First-principles data

Mg8V5O16 [P-1] was studied in r2SCAN, where its ΔE$_{f}$ equals -2.79 eV/atom.
Hf$_{3}$Ni$_{2}$Si$_{3}$ [Cmcm] was studied in LDA, where its ΔE$_{f}$ equals -0.95 eV/atom.
CuMg$_{2}$GaS$_{4}$ [I$\bar{4}$2m] was studied in r2SCAN, where its ΔE$_{f}$ equals -1.16 eV/atom.
Within SCAN, pyrochlore Y2Ti2O7 [Fd-3m] is found to have a ΔE$_{f}$ of -3.69 eV/atom. In the lab, it shows a formation enthalpy of -3874 kJ/mol (298 K).
SrPd$_{5}$ [P6/mmm] was studied in r2SCAN+rVV10, where its ΔE$_{f}$ equals -0.36 eV/atom.
Within r2SCAN, Y$_{4}$N$_{3}$ [R$\bar{3}$m] is found to have a ΔE$_{f}$ of -1.66 eV/atom.
Cd$_{8}$Si$_{9}$Sb$_{15}$ [C2] (without spin polarization) was studied in HSEsol, where its ΔE$_{f}$ equals 0.06 eV/atom.
Within r2SCAN, MnPt$_{7}$ [Fm$\bar{3}$m] is found to have a ΔE$_{f}$ of -0.27 eV/atom.
Within r2SCAN+rVV10, LiGd2S3 [C2/c] is found to have a ΔE$_{f}$ of -2.16 eV/atom.
Within r2SCAN, Y$_{3}$Ga$_{3}$Si [Imm2] is found to have a ΔE$_{f}$ of -0.79 eV/atom.
Hg7Zn24GeSe32 [Cm] was studied in HSEsol, where its ΔE$_{f}$ equals -0.70 eV/atom.
K3NaSe2 [Ibam] was studied in r2SCAN+rVV10, where its ΔE$_{f}$ equals -1.26 eV/atom.